Computed values

LDA gives the (110) surface of ZrAlMoN3 in I4mm (6.5 Å film) (remark: doubtful) a D(E) averaged from about 0.2 eV below to about 0.2 eV above EF of 0.430 states/eV per atom.
r²SCAN predicts that neutral antisite As on the Cd sublattice (AsCd) in tetragonal As4BeCdGe2 in I-4 (pure-element reservoirs, 32-atom supercell) (remark: doubtful) has an energy of formation of 2.3 eV.
PBEsol predicts that a thin film exposing the (10-10) face of AlMn2O6 (film thickness ~8 Å, plane indexed on the ordered lattice, Fe replacing the outermost Mn atoms) has a magnetic moment per atom of 0.4 μB/atom.
r2SCAN+rVV10 predicts that a Mn-on-Pt substitution (MnPt) in orthorhombic HfPtSi in Pnma (1 out of 8) has a net spin magnetisation per cell of 2.978 μ_B and a maximum atom-resolved spin moment of 3.083 μ_B.
optB88-vdW gives a neutral Se vacancy in TlCuMnSe2 in I-4m2 (25-atom cell, from the pure elements) (remark: not the ground state; doubtful: it includes the strain energy of another functional's geometry) an energy of formation of 3.1 eV.
r²SCAN gives a neutral Ag monovacancy (VAg) (4-fold site) in tetragonal Ag2BaCuF8 in I-4 (24-atom simulation cell) (remark: doubtful) a D(E) averaged from about 0.4 eV below to about 0.4 eV above EF of 0.144 states/eV per atom and a spin polarisation near the Fermi level of -86.85 %.
PBEsol gives tetragonal Al4AuBa2In3 in P-4m2 a cell parameter a of 4.664 Å and a cell parameter along the c axis of 11.38 Å.
HSE06 predicts that a neutral O monovacancy (v_O) (3-fold site) in monoclinic AlO5SrV in C2/c (pure-element reservoirs, 32-atom supercell) has an energy of formation of 2.9 eV.
r²SCAN gives a (110)-oriented surface of tetragonal CuLaY2 in P4/mmm (thickness t = 7.4 Å) a D(E) averaged from about 0.2 eV below to about 0.2 eV above EF of 1.384 states/eV per atom.
PBEsol gives tetragonal GaPt4Sc5 in P4/mmm a D(E) averaged from about 0.4 eV below to about 0.4 eV above EF of 0.613 states/eV per atom.
PET-OMat-S (machine-learned potential) predicts that orthorhombic C4NZr5 in Immm has an average volume per atom of 13 Å³ per atom.
BLYP predicts that a (100)-oriented surface of tetragonal CaRhSb2 in P4/nmm (thickness t = 6.5 Å) has a calculated energy gap of 0.0 eV.